Simulation summary

At the r2SCAN+rVV10 level, the reaction O-H* + (O)2Zr(NMe2)2* → (O)3Zr(NMe2)* + HNMe2 (later ligand exchange; following O-H* + Zr(NMe2)4 → O-Zr(NMe2)3* + HNMe2 and then O-H* + O-Zr(NMe2)3* → (O)2Zr(NMe2)2* + HNMe2; the grafted Zr is bonded to three O of the surface) on hydroxylated m-HfO2(001) (7.6 bridging OH nm⁻²) (simulation cell of area 1.06 nm²) (remark: charges from the smooth valence density) shows a q_Bader(reacting Hf) at the TS of 2.61 e, a q_Bader(reacting O) at the TS of -1.33 e, a q_Bader(reacting H) at the TS of 0.60 e, a q_Bader(reacting Zr) at the TS of 2.54 e and a q_Bader(reacting N) at the TS of -1.29 e.